Simulation summary

trigonal CsGeO6Cl (P312), uniaxially strained by +1.6% along [11-20], zero transverse strain by HSE06 -> calculated band-gap energy 4.06 eV
tetragonal ordered Cd0.6Zn0.4Se (I-4m2) by Stillinger-Weber (force field) -> average volume per atom 25.6 Å³/atom
tetragonal CHN (I4mm) by vdW-DF-cx -> lowest Γ-point phonon frequency excluding acoustic modes (imaginary reported as negative) 235.9 cm-1
C14H12O8S4 (P-1), at 4.5 GPa by r2SCAN+D3(BJ) (remark: doubtful) -> directionally averaged hole effective mass (harmonic mean) 2.576 m0
PbSb2O6 (P-31m), -3% biaxial strain in the (0001) plane by LAK -> CBM effective mass 0.39 m0
rhombohedral CsAlS2 (R-3m) by LAK -> calculated Eg (direct) 2.971 eV
cubic VMn2 (Fd-3m) by r2SCAN -> density 7.702 g/cm³, mean distance to the closest neighbouring atom 2.438 Å, cell length a 6.522 Å, average nearest-neighbor distance at the 16-coordinate V site 2.734 Å
tetragonal WNi4Al3 (I4/mmm), -2% strain applied along the [001] axis by r2SCAN -> mean density of states in a window of roughly ±0.2 eV centred on EF 0.459 states/eV per atom, strain energy per atom 2.198 meV per atom, stress along the uniaxial loading direction (positive for tension) -3.190 GPa
orthorhombic Zr3AlO (Cmcm), under biaxial strain of +1.5% in the (001) plane by HSE12 -> calculated band-gap energy 0.00 eV
c-BN by HSE06+BSE -> reflectivity at 589 nm 14.76 %, refractive index n (λ = 589 nm) 2.248, refractive index n (λ = 193 nm) 2.583, optical constant k at λ = 193 nm 0.000; vs measured: refractive index = 2.11 (cubic, at 500 nm, 298 K)
V7Ru (I4/mmm), -4.5% uniaxial strain along [001] by r2SCAN+rVV10 -> mean density of states in a window of roughly ±0.2 eV centred on EF 0.936 states/eV per atom, strain energy per atom 20.67 meV per atom, stress along the uniaxial loading direction (positive for tension) -11.41 GPa
Cd3Se2S (Pm) by r2SCAN -> calculated Eg (direct) 1.159 eV
hexagonal KPtH3 (P6_3/mmc), lattice fixed to that of KPdH3 by PBEsol -> elastic stiffness constant C44 4.98 GPa, νH 0.295
monoclinic Ba2InSnP (P2_1/m), lattice fixed to that of Ba2GaSnP by MS0 -> mean density of states in a window of roughly ±0.2 eV centred on EF 0.149 states/eV per atom
SrPdF6 (R-3) by TASK (remark: doubtful) -> CBM effective mass 3.77 m0
rhombohedral PtHgF6 (R-3) by r2SCAN -> elastic stiffness constant C33 56.15 GPa, elastic stiffness constant C44 21.32 GPa, νH 0.366, polycrystalline P-wave velocity 2.667 km/s
tetragonal Zr5MoSi4 (P4/m) by r2SCAN -> reflectivity at 589 nm 51.72 %, refractive index n (λ = 589 nm) 3.381, optical constant k at λ = 589 nm 2.970, refractive index n (λ = 193 nm) 2.167, optical constant k at λ = 193 nm 2.373
orthorhombic MgCdZn2Te4 (Amm2) by PBEsol -> CBM effective mass 0.09 m0
monoclinic LaLi2BiS4 (P2/m) by PBEsol -> average volume per atom 21.5 Å³/atom
BeGa2Te4 (I-4), +2% biaxial strain in the (001) plane, other dimensions held by HSE06 -> calculated band-gap energy 1.74 eV
trigonal W3Se2Te4 (P3m1), +1.6% strain applied along the [1-100] axis by r2SCAN+rVV10 -> calculated band-gap energy 0.35 eV
Cd3Zn3Se5Te (P3m1), +1.6% biaxial strain in the (0001) plane, other dimensions held by GLLB-SC -> directionally averaged hole effective mass (harmonic mean) 0.296 m0
hexagonal ZnSe (P6_3/mmc) by HSE06 (remark: doubtful: it includes the strain energy of another functional's geometry) -> formation energy from the elements -0.53 eV/atom; vs measured: ZnSe (cubic, F-43m): formation enthalpy = -168 kJ/mol, or -0.871 eV/atom
tetragonal PtRhNiAl3 (P4mm) by SevenNet-l3i5 (machine-learned potential) -> K0 183 GPa